First-principles data

| Formula | Symmetry | System | Functional | Bulk elastic modulus [GPa] |
|---|---|---|---|---|
| Ca2MnTaO6 | P21/m | - | r2SCAN+U | 160 |
| Mn2Sr2O5 | Pbam, No. 55 | - | r2SCAN+U | 121 |
| Ga2V5C3 | R-3m, No. 166 | - | r²SCAN | 204 |
| Ca2FeH6 | Fm-3m | - | r2SCAN+rVV10 | 66 |
| MgLi2H4 | P4_122, No. 91 | - | r2SCAN+rVV10 | 35 |
| HgCsTe | Immm, No. 71 | - | r2SCAN+rVV10 | 18 |
| CdHg2Te3 | Cc, No. 9 | - | r2SCAN+rVV10 | 43 |
| AlFeMn7Ta3 | P3m1, No. 156 | - | r²SCAN | 133 |
| AlNi6Si | P4/mmm, No. 123 | - | r²SCAN | 220 |
| IrFe3Si4 | R3, No. 146 | - | r²SCAN | 195 |
| GaInMgO4 | Imma, No. 74 | - | r²SCAN | 174 |
| VSmSb3 | Pbcm, No. 57 | - | r²SCAN | 72 |
| VCrGeC | P-3m1 | - | r²SCAN | 172 |
| Cr2Li4Si3O10 | C2/c, No. 15 | - | r2SCAN+U | 80 |
| Ti4Ca4O11 | P1, No. 1 | - | r²SCAN | 158 |
| InRhAu2 | P4/mmm, No. 123 | - | r²SCAN | 154 |
| Al3FeMn2 | P4/mmm, No. 123 | - | r²SCAN | 119 |
| MgAg2GeO4 | Pc, No. 7 | - | r²SCAN | 97 |
| GaVO4 | Cmcm | no spin | r²SCAN | 112 |
| W2AlNiO8 | P2, No. 3 | - | r2SCAN+U | 201 |
| TaSiAs | P4/nmm, No. 129 | - | r²SCAN | 169 |
| Al3RhSc3Si2 | P-62m, No. 189 | - | r²SCAN | 118 |
| Al7Co2Fe2 | R-3m, No. 166 | - | r²SCAN | 109 |
| DyAl3 | P63/mmc | - | r²SCAN | 81 |